| formula | space group | system | method | remark | log₁₀ K_pair at 100 °C (dilute-limit equilibrium ratio of pair concentration to the product of isolated-solute concentrations, all per host atom) | log₁₀ K_pair at 400 °C (dilute-limit equilibrium ratio of pair concentration to the product of isolated-solute concentrations, all per host atom) |
|---|---|---|---|---|---|---|
| Mo | Im-3m, cubic | substitutional-interstitial Cu-O pair (Cu on the Mo site), 108-atom host supercell | r2SCAN | not checked against measurements; the interaction reaches far, so further shells and periodic images may matter; only an order of magnitude, with no vibrational entropy | 14.4 | 8.1 |
| NiAl | Pm-3m, cubic | defect pair of ruthenium and off-center oxygen, each replacing one nickel atom,, CsCl prototype, 108 atoms in the defect-free supercell | PBEsol on rescaled r2SCAN geometries | not checked against measurements; may include binding to the vacancy beside O; only an order of magnitude, with no vibrational entropy | 2.7 | 2.1 |
| Cu | Fm-3m, cubic | substitutional-interstitial Ni-H pair (Ni on the Cu site), 108-atom host supercell | r2SCAN | not checked against measurements; only an order of magnitude, with no vibrational entropy | 3.3 | 2.3 |
| Al | Fm-3m, cubic | substitutional-interstitial Ta-O pair (Ta on the Al site), 108-atom host supercell | RPBE on rescaled r2SCAN geometries | not checked against measurements; the interaction reaches far, so further shells and periodic images may matter; only an order of magnitude, with no vibrational entropy | 2.2 | 1.7 |
| Ru | P63/mmc, hexagonal | substitutional-interstitial Mg-C pair (Mg on the Ru site), 96-atom host supercell | r2SCAN | not checked against measurements; the interaction reaches far, so further shells and periodic images may matter; only an order of magnitude, with no vibrational entropy | 5.9 | 3.7 |
| NiSi | Pnma, orthorhombic | defect pair of platinum and off-center carbon, each replacing one nickel atom,, MnP prototype, 96 atoms in the defect-free supercell | r2SCAN | not checked against measurements; may include binding to the vacancy beside C; the interaction reaches far, so further shells and periodic images may matter; only an order of magnitude, with no vibrational entropy | 4.4 | 2.6 |